Calculated properties

compound, symmetry, functional, static relative permittivity, measured
AlLi3F6, R3, DFT (r2SCAN), 6.9, -
AlLuF6, Pca21, DFT (r2SCAN), 5.4, -
BiNaS2, C2/c, DFT (r2SCAN), 37.6, -
ZnLiBO3, P-1, r2SCAN+rVV10, 12.4, -
galena (PbS), -, r2SCAN+rVV10, 194.2, static permittivity = 170
Ti2ScNaO6, R3, hybrid DFT (HSE06), 30.2, -
ZrAgTlTe3, Cmc21, DFT (r2SCAN), 38.5, -
YGaO3, P63/mmc, DFT (r2SCAN), 19.3, -
SnZrTe4, Cmc21, r2SCAN+rVV10, 16.3, -
TlC2O2, C2/m, DFT (r2SCAN), 9.8, -
Cs2SnSb2, Ibam, r2SCAN+rVV10, 10.2, -
Cs2Ni3Se4, Fmmm, r2SCAN+rVV10, 9.1, -
monoclinic HfF4, -, DFT (r2SCAN), 10.8, -
Na4Si5O12, Ima2, r2SCAN+rVV10, 4.6, -
HgTl3Br5, P4/mmm, r2SCAN+rVV10, 39.5, -
beta-Mg2P2O7, C2/m, r2SCAN+rVV10, 8.1, "Mg2P2O7 (α, P21/c): static permittivity = 6.1 (ceramic, microwave frequency)"